Calculated properties

compound & method & separation work [J/m²] & closest approach of atoms across the junction [Å] & dipole at the interface [eV] \\
\hline
cubic GaP(110)/tetragonal ZnGeP₂(110) & r2SCAN+rVV10 & 2.06 & 2.32 & -0.07 \\